Calculated properties

Within PBEsol, SnPb3Ge4Si4 (P1) is found to have a volume of 26.0 Å³ per atom.

Within PET-OMat-S+D3(BJ) (machine-learned potential), HfSeS (No. 8) is found to have a volume of 23.1 Å³ per atom.